Sb-doped 2H-MoS2 (P63/mmc) with 1% of S sites substituted (3.7×10²⁰ cm⁻³) (layered bulk, periodic dopants (q = 0), undoped r2SCAN+rVV10 cell, w/o SOC) was studied in LAK on r2SCAN+rVV10 geometries (remark: the same calculation in HSE06 missed its lab check), where its theoretical change in the band gap on doping (between the host-like band edges) equals -0.043 eV.
the aqueous cleavage of the Si-O bond of Si(OH)2F-OH by water (3 further explicit waters, in pure water, associative path) was studied in PBE0-D3(BJ)/SMD//B3LYP-D4 (remark: this method missed its lab check), where its Gibbs energy of the reactant complex relative to the separated reactants (25 °C) equals 1.4 kJ/mol, its Gibbs energy of the first transition state relative to the separated reactants (Si-O forms, 25 °C) equals 39.7 kJ/mol, its Gibbs energy of the first intermediate relative to the separated reactants (adduct, 25 °C) equals 35.9 kJ/mol, its Gibbs energy of the second transition state relative to the separated reactants (2 H transfers, 25 °C) equals 52.6 kJ/mol, its Gibbs energy of the second intermediate relative to the separated reactants (adduct, 25 °C) equals 42.2 kJ/mol and its Gibbs energy of the third intermediate relative to the separated reactants (adduct, 25 °C) equals 32.8 kJ/mol.
the AbC AbC-stacked SnSSe/HfSe2 heterobilayer with SnSSe on top, ordered S-Sn-Se from the bottom (bottom-up stacking notation, uppercase anions, strained into a commensurate 1×1 cell) was studied in rev-vdW-DF2 (remark: not checked against measurements), where its electrostatic potential step (vacuum above minus below) equals 182.2 mV, its interlayer shear mode of rigid layers equals 17.7 cm-1 and its interlayer breathing mode of rigid layers equals 29.5 cm-1.
Within RPBE on rescaled r2SCAN geometries, a free-standing 0.74 nm thick (111) film of trimolybdenum silicide (Mo3Si) [Pm-3n] (conduction along [1-21] at 300 K, 11 layers of atoms, each face ending in silicon) (remark: not checked against measurements) is found to have a ballistic conductance per width (Fermi level shifted by -0.2 eV) of 3.72 G₀/nm, a ballistic conductance per width (Fermi level shifted by -0.1 eV) of 3.25 G₀/nm, a ballistic conductance per width (Fermi level shifted by +0.1 eV) of 1.88 G₀/nm and a ballistic conductance per width (Fermi level shifted by +0.2 eV) of 1.97 G₀/nm.
Within HSE06 (relaxed in HSE06), one added water molecule (whole or as two hydroxyls) in amorphous Ga-Zn oxide (Ga:Zn = 2:1) (mean over sites beside voids) (remark: a learned potential made the glass; not checked against measurements, and a related check on crystals missed) is found to have an energy as two hydroxyls less that as the whole molecule of -0.23 eV.
Within harmonic transition-state theory on r2SCAN+rVV10//rev-vdW-DF2, the splitting of surface-bound BCl into adsorbed boron and chlorine atoms on Rh(100) (remark: the same calculation in rev-vdW-DF2 missed its lab check on barriers; the saddle has no imaginary mode on a rigid slab) is found to have a log10 of the forward rate constant in s⁻¹ (200 °C) of 10.6, a log10 of the forward rate constant in s⁻¹ (300 °C) of 10.9, a log10 of the forward rate constant in s⁻¹ (400 °C) of 11.1 and a log10 of the backward rate constant in s⁻¹ (300 °C, per site at unit coverages) of 2.8.
The reaction Y(HCOO)3* → Y vacancy + Y(HCOO)3(g) at a top Y atom (originally bonded to 8 F) on (010) surface of YF3 (1.66 nm² surface cell) was studied in rev-vdW-DF2//r2SCAN+rVV10 (remark: not checked against measurements; a state may be metastable), where its desorption energy of the etch product equals 5.35 eV.
Within ωB97M-V/C-PCM//B3LYP-D4, Hf–N bond cleavage in HfF3-NHHf(OH)3 (a cluster model of an oxidized hafnium nitride surface) by H3PO4 in aqueous solution (3 additional explicit waters, etchant concentration 1 mol/L, via initial coordination of the entering group to the metal) (remark: this method missed its lab check; the metal has fewer neighbors than in many solids, so may react far more easily than its film; the metal may hold too few waters; ωB97M-V's barriers on metals are below measured ones; forms with a further bridge, which can be much lower, were left out) is found to have a Gibbs energy barrier at 25 °C (largest rise from the reactants or any minimum reached first) of 60.9 kJ/mol and a log10 of the Eyring rate per bond in s⁻¹ (25 °C, 1 mol/L of etchant) of 2.1.
Within ωB97M-V/SMD//B3LYP-D4, the aqueous cleavage of the Zr-O bond of Zr(OSiH3)2(OH)-OSiH3 (a cluster model of a silicate of Zr) by HF2⁻ (3 further explicit waters, etchant at 1 mol/L, a path on which the metal first binds the new group) (remark: this method missed its lab check; another path, with a much lower barrier, may be taken instead; the metal has fewer neighbors than in many solids, so may react far more easily than its film; the metal may hold too few waters; ωB97M-V's barriers on metals are below measured ones; forms with a further bridge, which can be much lower, were left out) is found to have a gas-phase electronic part of the Gibbs energy barrier at 25 °C of 54.3 kJ/mol, a continuum solvation part of the Gibbs energy barrier at 25 °C of 10.8 kJ/mol, a zero-point part of the Gibbs energy barrier at 25 °C of -4.1 kJ/mol, a thermal enthalpy part of the Gibbs energy barrier at 25 °C of -1.1 kJ/mol and an entropic (-TΔS) part of the Gibbs energy barrier at 25 °C of -0.6 kJ/mol.
An ordered monolayer of the phosphonic acid C11H23O3P (R-PO(OH)2 → RPO3H* + H*, R = undec-10-enyl, H* on a surface anion) on bare anatase TiO2(101) (2.58 molecules per nm², 1 per cell) was studied in optB88-vdW on rev-vdW-DF2 geometries (remark: not checked against measurements), where its reaction energy per molecule (from the uncoated surface and the gas, negative if favourable) equals -3.51 eV.
Within ωB97M-V//ωB97X-D3(BJ), gaseous Rh(NH3) (name: amminerhodium) (remark: not checked against measurements) is found to have an adiabatic electron affinity (the anion is in loosely held pieces) of 0.18 eV and an anion vertical detachment energy (the anion is in loosely held pieces) of 1.18 eV.
gaseous BH2(OSiMe3) (name: (trimethylsiloxy)borane) was studied in G0W0@ωB97X-D3(BJ)//ωB97X-D3(BJ), where its binding energy of occupied level 1 (counted from the highest, with levels of like energy grouped) equals 10.8 eV, its binding energy of occupied level 2 (counted from the highest, with levels of like energy grouped) equals 11.0 eV, its binding energy of occupied level 3 (counted from the highest, with levels of like energy grouped) equals 11.5 eV, its binding energy of occupied level 4 (counted from the highest, with levels of like energy grouped) equals 13.3 eV, its binding energy of occupied level 5 (counted from the highest, with levels of like energy grouped) equals 13.8 eV and its binding energy of occupied level 6 (counted from the highest, with levels of like energy grouped) equals 13.8 eV.
The reaction Zr* + 4 F* + CF3COOH(g) → Zr vacancy + ZrF3(CF3COO)(g) + HF(g) at a top Zr atom (originally bonded to 6 F; already out on the surface, 6.4 Å from its lattice site) on fluorinated monoclinic ZrO2(-111), with 18.0 F per nm² (in a rebuilt form of the surface, 1.33 nm² cell) was studied in HSE06-D3(BJ)//r2SCAN+rVV10 (remark: r2SCAN+rVV10 missed its lab check on which materials etch; the surface has many rebuilt forms, and lower ones may exist; the surface is metastable, as it has a lower form), where its overall reaction energy per atom removed equals 2.74 eV.
Si substituting for Co at the coincidence interface of Si-terminated CoSi2(111) with Ta-terminated WC-type TaN(0001) (Co-site antisite (1.1 Å from the interface plane, one per 0.86 nm²), 7:12 commensurate cells, misorientation 10.9°, TaN strains -2.2% and -2.2%) was studied in r2SCAN (remark: not checked against measurements; an idealized interface, with no sites tried inside the TaN), where its segregation energy from a substitutional site in bulk CoSi2 (negative if bound) equals 0.46 eV.
Within binary-encounter-Bethe (BEB) theory on G0W0 levels//ωB97X-D3(BJ), gaseous VCl3(NHtBu) (name: (tert-butylamido)trichlorovanadium) (remark: not checked against measurements) is found to have a total electron-impact ionization cross section at 70 eV of 27.4 Å², a total electron-impact ionization cross section at 100 eV of 26.6 Å², a total electron-impact ionization cross section at 200 eV of 21.1 Å², a total electron-impact ionization cross section at 500 eV of 12.4 Å² and a total electron-impact ionization cross section at 1000 eV of 7.49 Å².
Within r2SCAN, a Ga atom (bonded to 4 O; 3.88 Å from the defect) at interstitial H (charge +1; as a hydroxyl; nearest metals In at 2.7 Å, In at 2.7 Å, In at 2.8 Å, Ga at 3.0 Å and Ga at 3.4 Å) in amorphous In-Ga oxide (In:Ga = 1:1) (remark: not checked against measurements; a learned potential made the glass; without the cell's charged background, about 0.2 eV higher per unit of positive charge; with the core hole its sign may differ) is found to have an initial-state Ga 1s binding-energy shift (relative to its element's mean in the defect-free film) of 0.56 eV and an initial-state Ga 1s binding-energy shift (relative to the same atom without the defect) of 0.09 eV.
SiH2I2* → SiHI2* + H* over Si-terminated tetragonal MoSi2(112) in the presence of 1.8 C6H6 per nm² (surface cell area 1.65 nm²) was studied in harmonic transition-state theory on rev-vdW-DF2 (remark: this method missed its lab check on clean surfaces' barriers; an adsorbed state may be short-lived), where its log10 of the backward rate constant in s⁻¹ (300 °C, per site at unit coverages) equals 2.2.
An O atom (bonded to 3 Ga; 3.51 Å from the defect) at an O vacancy (charge +2; the missing O was bonded to 2 Ga and 1 Zn; nearest metals Ga at 1.8 Å, Zn at 1.9 Å, Ga at 2.7 Å, Ga at 2.7 Å and Ga at 3.4 Å) in amorphous In-Ga-Zn-O (In:Ga:Zn = 2:1:1) was studied in HSE06 on r2SCAN geometries (remark: such values missed their lab check; a learned potential made the glass), where its quadrupole coupling C_Q of ¹⁷O equals 5.71 MHz.
The reaction Si-N + H2 → Si-H + H-N of one molecule with one Si-N bond in amorphous Si4O5N2 (at one 1.71 Å bond picked as typical, with the attacked Si bonded to 1 O and 3 N, and the leaving N to 3 Si at angles of 113° and 119° to the bond) was studied in PBE0-D3(BJ) on r2SCAN+rVV10 geometries (remark: not checked against measurements; a learned potential made the glass), where its energy of the molecule beside the bond before it reacts (relative to the free gas and the empty glass) equals -0.10 eV.
Within HSE06-D3(BJ)//r2SCAN+rVV10 with a CCSD(T) cluster correction, the etch step (*CH2)SiF(CH3)2 + HF(g) → *CH3 + SiF2(CH3)2(g) (HF breaking the last Si-C back bond) on single-silanol-terminated (101) surface of α-cristobalite SiO2 with a hydroxyl density of 4.9 nm⁻² (1.63 nm² surface cell) (remark: r2SCAN+rVV10 missed its lab check on barriers) is found to have an activation barrier (from the adsorbed state) of 1.78 eV, a transition-state energy (relative to the separated reactants) of 1.49 eV and a reverse barrier (from the adsorbed products) of 3.00 eV.
Within binary-encounter-Bethe (BEB) theory on G0W0 levels//ωB97X-D3(BJ), gaseous Pd(O2CH) (name: (formato)palladium) (remark: not checked against measurements) is found to have an electron-impact ionization rate coefficient (Maxwellian electrons, kT = 2 eV) of 3.5e-16 m³/s, an electron-impact ionization rate coefficient (Maxwellian electrons, kT = 3 eV) of 2.7e-15 m³/s, an electron-impact ionization rate coefficient (Maxwellian electrons, kT = 5 eV) of 1.7e-14 m³/s and an electron-impact ionization rate coefficient (Maxwellian electrons, kT = 10 eV) of 8.3e-14 m³/s.
Within rev-vdW-DF2, the band of the symmetric Si-C stretch of CH3 bonded to Si (one mode per cell) at the reacting site after the step SiMe3Cl → SiMe3* + Cl* on bare monoclinic HfO2 (-111) slab (cell area 1.3 nm²) (remark: the product may have lower forms) is found to have a mean length of the stretching bonds of 1.875 Å.
Within r2SCAN, a Zn atom (with a share of the trapped electrons; neighbours O at 1.97, 1.97 and 2.03 Å; nearest metal Zn at 2.77 Å; 1.75 Å from the defect) at an O vacancy with one H 2.3 Å away (charge -1; as H on metal; the missing O was bonded to 1 In and 3 Zn; the metals nearest to the vacant site are In at 1.5 Å, Zn at 1.7 Å, Zn at 1.9 Å, Zn at 2.4 Å and Zn at 3.4 Å) in amorphous In-Zn oxide (In:Zn = 1:1) (remark: not checked against measurements; a learned potential made the glass; it may ionize in a larger cell; metals trap two of the electrons, and in HSE06 such forms are almost never as stable as charge +1; without the cell's charged background, about 0.2 eV higher per unit of positive charge; with the core hole its sign may differ) is found to have an initial-state Zn 1s binding-energy shift (relative to its element's mean in the defect-free film) of 0.64 eV and an initial-state Zn 1s binding-energy shift (relative to the same atom without the defect) of 0.89 eV.
Within HSE06 on r2SCAN geometries, an O atom (neighbours Zn at 1.87 Å (which has 3 O), Zn at 1.94 Å (4 O), Zn at 1.94 Å (5 O); 3.26 Å from the defect) at an O vacancy holding one H (charge -1; as H on metal; the missing O was bonded to 2 In and 2 Zn; nearest metals Zn at 1.7 Å, Zn at 2.0 Å, In at 2.1 Å, In at 2.1 Å and In at 3.1 Å) in amorphous In-Ga-Zn-O (In:Ga:Zn = 1:1:2) (remark: such values missed their lab check; a learned potential made the glass; it may ionize in a larger cell; metals trap two of the electrons, and in HSE06 such forms are almost never as stable as charge +1) is found to have a quadrupole coupling C_Q of ¹⁷O of 4.15 MHz and a field-gradient asymmetry η of 0.26.